Calculated properties

DFT-PBE gives the (0001) surface of Li3Bi (P63/mmc) (8.5 Å film) a surface energy of 0.3 J/m2.
MACE-MPA-0 (machine-learned potential) gives Br on the Se site (site 1 of 2) in HfSeS (P-3m1, no. 164) (1/16 substitution) (remark: doubtful: it includes the strain energy of another functional's geometry) a substitution energy of -0.3 eV.